DFT results

With r²SCAN, we obtain for ZrTi2Pd3 [P4/mmm] a Curie–Weiss θ of 274 K.
Calculations on hexagonal MgNi6As4 [P-6m2] with r²SCAN yield a resistivity × MFP, worst axis of 17.2 ×10⁻¹⁶ Ω m².